DFT results

We ran r²SCAN on cubic AlCuNiHf in F-43m, No. 216 and found that its wavelength of the dip in reflectivity is 460 nm and its minimum reflectance of the dip is 35 %.